Simulation summary

Formula  Symmetry  System  Theory  Result
Si4TiV  F222  -  PET-OMat-S (machine-learned potential)  Hill-averaged shear modulus GH 119.8 GPa; polycrystalline Young's modulus (Hill) 286.5 GPa; ν_VRH 0.196; longitudinal sound speed in the polycrystalline material 8.545 km s⁻¹; S-wave velocity of the polycrystalline material 5.253 km s⁻¹; elastic Debye temperature θD 725.5 K
B1 niobium carbide  -  uniaxial [001] strain of +1.5%  MEAM (force field)  strain energy 3.227 meV atom⁻¹; σ_uniaxial (tensile > 0) 5.718 GPa